Calculated properties

formula, symmetry, theory, result
anatase titania (101) surface, -, the study of adsorption in HSE06 (starting from r2SCAN's structures), E_ads of H2O (HSE06) -0.66 eV; E_ads of NH3 (HSE06) -0.87 eV; H2O adsorption energy minus NH3 adsorption energy with the HSE06 hybrid functional 0.21 eV
Mo4Cu2O13 (010) surface, No. 2, the study of adsorption in HSE06 (starting from r2SCAN's structures), E_ads of H2O (HSE06) -0.63 eV
RhGa3O6 (100) surface, No. 11, the study of adsorption in HSE06 (starting from r2SCAN's structures), E_ads of H2O (HSE06) -1.13 eV; E_ads of NH3 (HSE06) -1.74 eV; H2O adsorption energy minus NH3 adsorption energy with the HSE06 hybrid functional 0.61 eV
RuCeRa2O6 (111) surface, No. 225, the study of adsorption in HSE06 (starting from r2SCAN's structures), E_ads of H2O (HSE06) -1.00 eV